{"compound": "tetragonal HfO6Pb2Ti", "space_group": "P4mm, tetragonal", "method": "r2SCAN", "net magnetic moment [μB/atom]": 0.00}
{"compound": "cubic CdMgO2", "space_group": "Fd-3m, cubic", "method": "r2SCAN", "hole mass in the heaviest direction [mₑ]": 2.183, "holes' distance to the next band at their edge [eV]": 0.00}
{"compound": "orthorhombic As2BaInK", "space_group": "Ima2, orthorhombic", "method": "HSE06", "volume [Å³/atom]": 33.2}
{"compound": "C3HSe", "space_group": "Cmcm", "method": "HSE06", "calculated band gap [eV]": 2.21}
{"compound": "rhombohedral GeLi2O6Te", "space_group": "R3, rhombohedral", "method": "vdW-DF-cx", "net magnetic moment [μB/atom]": 0.00}
{"compound": "RePtAl2", "space_group": "Fm-3m", "method": "PBEsol", "net magnetic moment [μB/atom]": 0.00}
{"compound": "HfAu4", "space_group": "I4/m", "method": "r2SCAN", "states at Fermi level [per eV per atom]": 0.251}
{"compound": "B2SO6", "space_group": "C2", "method": "r2SCAN, of the electrons alone, at long wavelengths", "birefringence": 0.073, "refractive index": 1.588}
{"compound": "rhombohedral Os3Sb2Ti2", "space_group": "R3m, rhombohedral", "method": "HSE06", "calculated least direct gap [eV]": 1.42}
{"compound": "KRhO2", "space_group": "R-3m", "method": "r2SCANh", "formation energy [eV/atom]": -1.32}
{"compound": "rhombohedral sodium azide", "space_group": "R-3m, rhombohedral", "method": "r2SCAN", "volume [Å³/atom]": 14.2}
{"compound": "tetragonal Cl6CrK2", "space_group": "I4/mmm, tetragonal", "method": "r2SCAN+rVV10", "remark": "the magnetic order is undecided", "largest atomic moment [μB]": 2.00, "magnetisation [T]": 0.00, "size of the spin polarisation at Fermi level [%]": 0.0, "lead of parallel spins over the best other order [meV per magnetic atom]": -3}